formula, case, method, kinetic energy of the SiF along the normal (at 8.55 fs) [eV], kinetic energy of the SiF along the normal (at 17.49 fs) [eV], kinetic energy of the SiF along the normal (at 27.99 fs) [eV], kinetic energy of the SiF along the normal (at 41.49 fs) [eV], kinetic energy of the SiF along the normal (at 56.49 fs) [eV], kinetic energy of the SiF along the normal (at 75.99 fs) [eV]
Si(110) with an on-top H monolayer (one per top Si) in which F replaces H at an areal density of 4.8 nm⁻², "recoil ejection of SiF from the surface, single trajectory, recoil energy 9.502 eV, whole SiF group kicked along the outward surface normal, 3 Si–Si bonds to the surface, group's Si atom 1.29 Å below the topmost atom, 1.25 nm² cell, 0 K", r2SCAN molecular dynamics, 8.55, 6.71, 4.65, 2.88, 1.91, 1.24